DFT results

[transition-state theory on r²SCAN+rVV10 (no better than guessing on published processes)] uncovered Mo(110) compared with hydroxyl-covered monoclinic ZrO₂(1̄11), bridging OH density 4.5 nm⁻², initial uptake of MoO2Cl2 after the inhibitor ethanol (100 Pa; a layer with a one-molecule gap in each cell wherever it stays), at 10 Pa precursor (remark: this method missed its lab check on sticking probabilities; first steps on ideal surfaces, not a film's selectivity; this approach missed its lab check on selectivity; uptake on Mo(110) is rough): log10 of the uptake rate on Mo(110) over that on ZrO2 (250 °C) = 0.0